At the r²SCAN level, CuNi4Sc (#216) shows a magnetic polarization J of 0.14 T and a spin polarisation at the Fermi level of -36 %.
According to r²SCAN+U, SnCrLaO6 (#163) has a magnetic polarization J of 0.097 T.
According to r²SCAN, AmGa4La3O12 (#6) has a magnetic polarization J of 0.30 T.
At the r²SCAN level, Cu5Pd4Ni4 (#87) shows a magnetic polarization J of 0.26 T and a spin polarisation at the Fermi level of -65 %.